{"compound": "amorphous HfO2 with 6.7 OH per nm², carrying the product of Ru(tmm)(CO)3 → Ru(tmm)(CO)2* + CO", "system": "H2 adsorbed, 1.19 nm² supercell, gas pressure 10 Pa", "method": "transition-state theory on ωB97M-V//r2SCAN+rVV10", "remark": "not checked against measurements; one patch of a glass that a learned potential made", "log10(equilibrium coverage) of the molecularly adsorbed species at 250 °C, as a fraction of sites and with reactions neglected": -7.0}
{"compound": "clean platinum (111) surface", "system": "reaction Ru(dmpd)2 → C14H21Ru* + H* (by C-H scission; Ru(dmpd)2 = bis(2,4-dimethylpentadienyl)ruthenium), 1.07 nm² supercell, gas pressure 10 Pa", "method": "transition-state theory on r2SCAN+rVV10", "remark": "this method missed its lab check on sticking probabilities; a higher saddle may lie on the way; assumes that the H is carried off; its electronic state is in doubt; the adsorbed molecule has a nearly broken bond", "log10 of the net turnover frequency in s⁻¹ at 150 °C, neglecting competing reactions": 0.4, "log10 of the net turnover frequency in s⁻¹ at 250 °C, neglecting competing reactions": 3.0, "log10 of the net turnover frequency in s⁻¹ at 350 °C, neglecting competing reactions": 4.0, "log10 of the net turnover frequency in s⁻¹ at 450 °C, neglecting competing reactions": 4.1}
{"compound": "bare C54-TiSi2(001)", "system": "H2 adsorbed on a full inhibitor layer of acetylacetone (enol) (bound by Hacac → C5H7O2* + H*; 2.6 per nm²), 1.57 nm² cell", "method": "transition-state theory on rev-vdW-DF2//r2SCAN+rVV10", "remark": "r2SCAN+rVV10 missed its lab check on layers' densities and losses; the slab has a lower form", "150 °C rate constant for desorption as the intact molecule, as log10(k/s⁻¹)": 12.1, "250 °C rate constant for desorption as the intact molecule, as log10(k/s⁻¹)": 12.1, "350 °C rate constant for desorption as the intact molecule, as log10(k/s⁻¹)": 12.0, "450 °C rate constant for desorption as the intact molecule, as log10(k/s⁻¹)": 12.0}
{"compound": "clean ruthenium (0001) surface", "system": "reaction Hf(NMe2)4 → C8H23HfN4* + H* (by C-H scission; Hf(NMe2)4 = tetrakis(dimethylamido)hafnium) at a full inhibitor layer of CF3C2H4SH (bound by CF3C2H4SH → C3H4SF3* + ½ H2; 5.7 per nm²), less one molecule per cell,, 1.57 nm² supercell, gas pressure 10 Pa", "method": "transition-state theory on optB88-vdW//r2SCAN+rVV10", "remark": "not checked against measurements; a product has no bond to the surface, and might desorb; an unconfirmed saddle; the reference layer relaxed to a lower form; with estimated vibrations", "common logarithm of the rate coefficient for the reverse process (per second) at 250 °C": 2.8}
{"compound": "β-Si3N4(0001) with 6.0 OH/nm² and 6.0 NH/nm²", "system": "MoCl5 adsorbed on a full inhibitor layer of bis(dimethylamino)dimethylsilane (bound by SiMe2(NMe2)2 + H* → SiC4H12N* + C2H7N; 2.0 per nm²), supercell area of 1.50 nm²", "method": "transition-state theory on rev-vdW-DF2//r2SCAN+rVV10", "remark": "not checked against measurements; the slab has a lower form; with estimated vibrations", "molecular desorption activation energy from the local Arrhenius slope at 400 °C [eV]": 0.46, "250 °C rate constant for desorption as the intact molecule, as log10(k/s⁻¹)": 12.1, "400 °C rate constant for desorption as the intact molecule, as log10(k/s⁻¹)": 13.1}
{"compound": "H/Si0.5Ge0.5(100)-(2×1) (two H per dimer, one on each atom)", "system": "reaction MoO2Cl2 → MoO2Cl* + Cl* (opening one of the surface's Si-Ge bonds), supercell area of 1.22 nm²", "method": "optB88-vdW//r2SCAN+rVV10", "remark": "not checked against measurements; one random arrangement of the alloy", "ΔEr for forming the adsorbed products from the non-interacting reactants [eV]": -0.32}
{"compound": "(101) face of α-cristobalite (SiO2) bearing 4.9 chlorine atoms per square nanometer", "system": "reaction MoOCl4 → MoOCl4(Cl)* (in which the surface's Si-Cl bond parts, with what it took from the surface in brackets), supercell area of 1.63 nm²", "method": "r2SCAN+rVV10", "Bader partial charge on the reacting Si atom in the transition-state structure [e]": 3.30, "Bader partial charge on the reacting Cl atom in the transition-state structure [e]": -0.65, "Bader partial charge on the reacting Mo atom in the transition-state structure [e]": 2.38, "Bader partial charge on the reacting O atom in the transition-state structure [e]": -0.95}
{"compound": "clean tungsten (110) surface", "system": "reaction [C6H6N]* + TaCl5 → Cl* + [C6H6N]TaCl4* at a full inhibitor layer of aniline (bound by aniline → C6H6N* + ½ H2; 2.7 per nm²), supercell area of 1.48 nm²", "method": "r2SCAN+rVV10", "remark": "not checked against measurements; an unconfirmed saddle", "apparent activation energy relative to the separated reactants [eV]": -1.11, "transition-state energy relative to the adsorbed state [eV]": 0.20}
{"compound": "Cl/Si(100)-(2×1) at one Cl per dimer atom", "system": "reaction Mo(PhEt)2 → Mo(PhEt)* + PhEt (Mo(PhEt)2 = bis(ethylbenzene)molybdenum), 1.18 nm² supercell, gas pressure 10 Pa", "method": "transition-state theory on r2SCAN+rVV10", "remark": "this method missed its lab check on sticking probabilities; a lower path may exist; a structure isn't fully relaxed; from a constrained structure, not a true saddle; its electronic state is in doubt; with estimated vibrations", "decadic logarithm of the reaction probability per incident molecule at 250 °C": -19.4}
{"compound": "hydroxyl-covered hexagonal La2O3(0001) (OH coverage 10.0 nm⁻²)", "system": "reaction O-H* + Hf(NMe2)4 → O-Hf(NMe2)3* + HNMe2 (Hf(NMe2)4 = tetrakis(dimethylamido)hafnium) at a full inhibitor layer of butanethiol (bound by BuSH + OH* → C4H9S* + H2O; 5.8 per nm²), 1.20 nm² supercell, gas pressure 10 Pa", "method": "transition-state theory on ωB97M-V//r2SCAN+rVV10", "remark": "not checked against measurements; from a constrained structure, not a true saddle; the final products' energy is unknown; the slab has a lower form; the surface has many forms, and lower ones may exist; with estimated vibrations", "log10 of the net turnover frequency in s⁻¹ at 150 °C, neglecting competing reactions": -127.9, "log10 of the net turnover frequency in s⁻¹ at 250 °C, neglecting competing reactions": -104.9, "log10 of the net turnover frequency in s⁻¹ at 350 °C, neglecting competing reactions": -89.4}
{"compound": "clean copper (111) surface", "system": "reaction [C6H5FN]* + HfCl4 → Cl* + [C6H5FN]HfCl3 at a full inhibitor layer of FC6H4NH2 (bound by FC6H4NH2 → C6H5NF* + ½ H2; 5.4 per nm²), supercell area of 1.48 nm²", "method": "r2SCAN+rVV10", "remark": "not checked against measurements; a surface atom is drawn up, over an unknown barrier", "energy of the separated products relative to the separated reactants [eV]": 2.27}
{"compound": "hydroxylated monoclinic ZrO2(-111), with 4.5 bridging OH per nm², carrying the product of O-H* + MoO2(acac)2 → O-MoO2(acac)* + Hacac", "system": "reaction MoO2(acac)* + H2 → MoHO2* + Hacac, 1.33 nm² supercell, gas pressure 10 Pa", "method": "transition-state theory on optB88-vdW//r2SCAN+rVV10", "remark": "not checked against measurements", "log10 of the net turnover frequency in s⁻¹ at 150 °C, neglecting competing reactions": -13.6, "log10 of the net turnover frequency in s⁻¹ at 250 °C, neglecting competing reactions": -10.5, "log10 of the net turnover frequency in s⁻¹ at 350 °C, neglecting competing reactions": -8.3, "log10 of the net turnover frequency in s⁻¹ at 450 °C, neglecting competing reactions": -6.8}
{"compound": "a-WO3 with 4.1 OH/nm² (W native oxide model)", "system": "MoO2Cl2 adsorbed on a full inhibitor layer of trimethoxy(propyl)silane (bound by Si(nPr)(OMe)3 + H* → SiC5H13O2* + CH4O; 2.0 per nm²), less one molecule per cell,, supercell area of 1.46 nm²", "method": "rev-vdW-DF2//r2SCAN+rVV10", "remark": "not checked against measurements; one patch of a glass that a learned potential made", "molecular adsorption energy (negative if bound) [eV]": -0.73}
{"compound": "TiN(100) (clean surface)", "system": "reaction MoCl5 → MoCl4* + Cl* at a full inhibitor layer of isopropanol (bound by iPrOH → C3H7O* + ½ H2; 5.0 per nm²), 1.78 nm² supercell, gas pressure 10 Pa", "method": "transition-state theory on optB88-vdW//r2SCAN+rVV10", "remark": "not checked against measurements; a product has no bond to the surface, and might desorb; each molecule is taken to wait as the bound ion; from a constrained structure, not a true saddle; the adsorbed precursor is ionized, so this holds only at about one per cell; the product can fall back, so it assumes a further step that takes 1 s; with estimated vibrations", "log10 of the net turnover frequency in s⁻¹ at 250 °C, neglecting competing reactions": -1.5, "log10 of the net turnover frequency in s⁻¹ at 400 °C, neglecting competing reactions": -1.6, "log10 of the net turnover frequency in s⁻¹ at 550 °C, neglecting competing reactions": -3.2}
{"compound": "disordered RuO2 layer on Ru(0001), with 3.8 OH per nm² (a model of ruthenium's native oxide), carrying the product of O-H* + MoOCl4 → O-MoOCl3* + HCl", "system": "H2 adsorbed, 1.57 nm² supercell, gas pressure 10 Pa", "method": "transition-state theory on r2SCAN+rVV10", "remark": "not checked against measurements; one patch of a glass that a learned potential made", "log10(equilibrium coverage) of the molecularly adsorbed species at 250 °C, as a fraction of sites and with reactions neglected": -8.3}
{"compound": "Mo native oxide, modeled as a-MoO3 with 4.1 OH/nm²", "system": "MoCl5 adsorbed on a full inhibitor layer of acetic acid (bound by AcOH + OH* → C2H3O2* + H2O; 4.1 per nm²), supercell area of 1.46 nm²", "method": "transition-state theory on HSE06-D3(BJ)//r2SCAN+rVV10", "remark": "not checked against measurements; a structure isn't fully relaxed; one patch of a glass that a learned potential made; the reference layer relaxed to a lower form; with estimated vibrations", "molecular desorption activation energy from the local Arrhenius slope at 400 °C [eV]": 0.79, "250 °C rate constant for desorption as the intact molecule, as log10(k/s⁻¹)": 9.7, "400 °C rate constant for desorption as the intact molecule, as log10(k/s⁻¹)": 11.4, "550 °C rate constant for desorption as the intact molecule, as log10(k/s⁻¹)": 12.5}
{"compound": "clean molybdenum (110) surface", "system": "reaction C2H5O* → C2H5* + O* at a full inhibitor layer of ethanol (bound by EtOH → C2H5O* + ½ H2; 5.9 per nm²), supercell area of 1.54 nm²", "method": "r2SCAN+rVV10", "remark": "the reference surface relaxed to a lower form; the top and products are at different molecules of the layer", "Bader partial charge on the reacting Mo atom in the transition-state structure [e]": 0.27, "Bader partial charge on the reacting C atom in the transition-state structure [e]": 0.07, "Bader partial charge on the reacting O atom in the transition-state structure [e]": -1.07}
{"compound": "bare cubic TaN(100), distorted", "system": "tris(acetylacetonato)ruthenium adsorbed, 1.54 nm² cell, gas at 10 Pa", "method": "transition-state theory on rev-vdW-DF2//r2SCAN+rVV10", "remark": "not checked against measurements; a structure isn't fully relaxed; crowded by its periodic images; its electronic state is in doubt; the adsorbed molecule has a nearly broken bond; the ideal slab's distortion is peculiar to this cell", "log10(equilibrium coverage) of the molecularly adsorbed species at 250 °C, as a fraction of sites and with reactions neglected": 0.0}
{"compound": "bare W2N(001) with the tetragonal β-Mo2N structure", "system": "reaction Ru(tmm)(CO)3 → C7H5O3Ru* + H* (by C-H scission, on the surface's metal atoms; Ru(tmm)(CO)3 = tricarbonyl(trimethylenemethane)ruthenium), 1.46 nm² supercell, gas pressure 10 Pa", "method": "transition-state theory on r2SCAN+rVV10", "remark": "this method missed its lab check on sticking probabilities; the adsorbed molecule has a nearly broken bond; the slab has a lower form", "activation energy for reaction out of the adsorbed state from the Arrhenius equation at 250 °C [eV]": 0.50, "log10 of the attempt frequency for reaction from the adsorbed state in s⁻¹ at 250 °C": 13.0, "lg(k/s⁻¹) for the reaction starting from the adsorbed state, 250 °C": 8.2}
{"compound": "amorphous TiO2 with 4.1 OH per nm²", "system": "reaction O-H* + Ru(EtCp)(dmpd) → O-Ru(EtCp)* + Hdmpd (Ru(EtCp)(dmpd) = (2,4-dimethylpentadienyl)(ethylcyclopentadienyl)ruthenium), 1.46 nm² cell", "method": "r2SCAN+rVV10", "remark": "not checked against measurements; one patch of a glass that a learned potential made", "annealed-surface reaction energy, separated reactants to separated products [eV]": 0.20}
{"compound": "AlN(0001), with NH2 on three in four of the top Al atoms and NH3 on the rest, carrying the product of N-H* + Ru(cymene)(chd) → N-Ru(cymene)(chd·H)*", "system": "reaction Ru(cymene)(chd·H)* + H2 → RuH(cymene)* + chd·H2, supercell area of 1.00 nm²", "method": "r2SCAN+rVV10", "remark": "not checked against measurements; the polar slab has an unscreened field; the precursor's own reaction is doubtful", "ΔEr for forming the adsorbed products from the non-interacting reactants [eV]": -0.99, "energy of the separated products relative to the separated reactants [eV]": -0.13, "annealed-surface reaction energy, separated reactants to separated products [eV]": -0.44, "desorption energy of the gaseous by-product [eV]": 0.87}
{"compound": "NiAl(110) (clean surface)", "system": "full inhibitor layer of butanethiol (bound by BuSH → C4H9S* + ½ H2), grafting density 6.5 molecules/nm², 0.92 nm² simulation cell", "method": "RPBE//r2SCAN+rVV10", "remark": "r2SCAN+rVV10 missed its lab check on layers' densities and losses", "average reaction energy per molecule [eV]": 0.35}
{"compound": "native cobalt oxide, modelled as wurtzite CoO(0001) with 5.7 bridging OH/nm²", "system": "reaction C6H11O* + H2O → C6H12O + OH* at a full inhibitor layer of 3-hexyne (bound by hexyne + H* → C6H11*; 2.8 per nm²), supercell area of 1.40 nm²", "method": "optB88-vdW//r2SCAN+rVV10", "remark": "r2SCAN+rVV10 missed its lab check on layers' densities and losses; this method nearly closes the oxide's gap", "ΔEr for forming the adsorbed products from the non-interacting reactants [eV]": 0.11, "energy of the separated products relative to the separated reactants [eV]": 0.94, "desorption energy of the gaseous by-product [eV]": 0.83}